D022 niobium trialuminide by r2SCAN meta-GGA -> density 4.58 g/cc, E_hull (compound itself excluded from the hull) -79 meV atom⁻¹, cohesive energy (E_coh) 4.78 eV/atom, electronic DOS g(EF) 0.13 per eV per atom [observed: NbAl3 (DO22, I4/mmm): density = 4.5 g/cm³ (approximate)]
orthorhombic YbNi (Pnma) by r²SCAN+U -> total-energy difference between valence configurations (trivalent minus divalent) -0.08 eV per ion, volume contraction on going from the divalent to the trivalent state 10.5 %
CsNb2Cl7 (P2/c) by r²SCAN+rVV10 -> net magnetization 0.00 μB/atom
trigonal actinium oxide (Ac2O3) (P-3m1) by r²SCAN+rVV10 -> modulus of rigidity 42 GPa, Young's modulus (Y) 113 GPa
tetragonal SrAu2Ga2 (P4/nmm) by r2SCAN meta-GGA -> modulus of rigidity 24 GPa, Young's modulus (Y) 65 GPa
tetragonal thorium oxysulfide (ThOS) (P4/nmm) by DFT (PBE) -> ΔHf -3.03 eV/atom
hexagonal silicon (Si) (P6122) by LAK -> net magnetization 0.00 μB/atom
tetragonal Er2NiSb2 (P4/nmm) by r2SCAN meta-GGA -> ΔHf -1.05 eV/atom
orthorhombic Mn3Se2Br2 (Imma) by r²SCAN+rVV10 -> volume 24.1 Å³ per atom
orthorhombic LaRhS3 (Pnma) by HSE06 hybrid DFT -> net magnetization 0.00 μB/atom
orthorhombic Na2HgO2 (Fddd) by r²SCANh -> theoretical Eg 3.38 eV
orthorhombic MgAlF5 (Immm), start: r²SCAN by GW (G0W0@r²SCAN) -> theoretical Eg 12.29 eV